Calculated properties

Within harmonic transition-state theory on r2SCAN+rVV10//rev-vdW-DF2, CH3OH(a) → CH3O(a) + H(a) on the Mo(110) surface with a preadsorbed chlorine density of 5.3 atoms/nm² (1.12 nm² surface supercell) (remark: the same calculation in rev-vdW-DF2 missed its lab check on clean surfaces' barriers; the layer rearranges into a higher form than its reference, and a lower one may exist) is found to have a lg(k_fwd/s⁻¹) at 200 °C of 9.7, a lg(k_fwd/s⁻¹) at 300 °C of 10.3, a lg(k_fwd/s⁻¹) at 400 °C of 10.8 and a lg(k_rev/s⁻¹) at 300 °C, site-normalised, unit coverages of -1.8. Within harmonic transition-state theory on r2SCAN+rVV10//rev-vdW-DF2, the reaction Rh(CH2CHCHCH2)(Cp)* + O* → Rh(cyclo[CCHCHCHCH])(CH2CHCHCH2)* + OH* on Rh(100) (remark: the same calculation in rev-vdW-DF2 missed its lab check on barriers; an adsorbate's ring lies on the surface, and has nearly left its metal; a lower path, on which other bonds change too, may exist) is found to have a log10 of the forward reaction rate per site in s⁻¹ at unit coverages and 200 °C of -5.6, a log10 of the forward reaction rate per site in s⁻¹ at unit coverages and 300 °C of -2.5, a log10 of the forward reaction rate per site in s⁻¹ at unit coverages and 400 °C of -0.3 and a lg(k_rev/s⁻¹) at 300 °C, site-normalised, unit coverages of -7.7. Ru(cyclo-C(CHCH3)CHCHCHCH)* → Ru* + cyclo-C(CHCH3)CHCHCHCH* on Ru(0001) was studied in harmonic transition-state theory on RPBE//rev-vdW-DF2 (remark: an adsorbate's ring lies on the surface, and has nearly left its metal; the barrier may be too low, as DFT didn't follow the whole path), where its lg(k_fwd/s⁻¹) at 200 °C equals 7.9, its lg(k_fwd/s⁻¹) at 300 °C equals 8.8 and its lg(k_fwd/s⁻¹) at 400 °C equals 9.4. the reaction RuCl4* + AlH3* → AlH3Cl* + RuCl3* on Al/Ru-terminated RuAl(110) was studied in harmonic transition-state theory on r2SCAN+rVV10//rev-vdW-DF2 (remark: the same calculation in rev-vdW-DF2 missed its lab check on barriers; only an estimate, as no saddle converged; the slab's lower magnetic state isn't used; further bonds break past the saddle), where its log10 of the forward reaction rate per site in s⁻¹ at unit coverages and 200 °C equals 1.3, its log10 of the forward reaction rate per site in s⁻¹ at unit coverages and 300 °C equals 3.3, its log10 of the forward reaction rate per site in s⁻¹ at unit coverages and 400 °C equals 4.8 and its lg(k_rev/s⁻¹) at 300 °C, site-normalised, unit coverages equals 7.8. the reaction Ir(hfac)(CO)2* → Ir(hfac)(CO)* + CO* on Ir(100) (hfac: hexafluoroacetylacetonate) was studied in harmonic transition-state theory on r2SCAN+rVV10//rev-vdW-DF2 (remark: the same calculation in rev-vdW-DF2 missed its lab check on barriers; the barrier may be too low, as DFT didn't follow the whole path; it probably has a faster way to split), where its lg(k_fwd/s⁻¹) at 200 °C equals 11.6, its lg(k_fwd/s⁻¹) at 300 °C equals 11.8, its lg(k_fwd/s⁻¹) at 400 °C equals 12.0 and its log10 of the reactive uptake coefficient per gas-surface collision at T = 300 °C equals 0.0. the reaction Mo(N(CH3)2)2* → Mo(N(CH3)2)* + N(CH3)2* on Mo/Si-terminated tetragonal MoSi2(110) was studied in harmonic transition-state theory on r2SCAN+rVV10//rev-vdW-DF2 (remark: the same calculation in rev-vdW-DF2 missed its lab check on barriers), where its lg(k_fwd/s⁻¹) at 200 °C equals -5.0, its lg(k_fwd/s⁻¹) at 300 °C equals -1.9, its lg(k_fwd/s⁻¹) at 400 °C equals 0.2 and its lg(k_rev/s⁻¹) at 300 °C, site-normalised, unit coverages equals 5.1.